Computed values

r2SCAN on HSE06 geometries run on β-Si₃N₄, Fe in an interstitial position, charge -2, spin 1, about Cs symmetry, nucleus: N with 3 Si at 1.70 to 1.89 Å and 1 Fe at 2.37 Å, 2.37 Å from the atom with the most spin, mean of 2 alike (remark: in a test radical the isotropic part was over 25% off the all-electron value) finished: ¹⁴N Fermi contact hyperfine constant = 3.57 MHz, nitrogen-14 anisotropic hyperfine parameter (A∥ − a)/2 = 1.49 MHz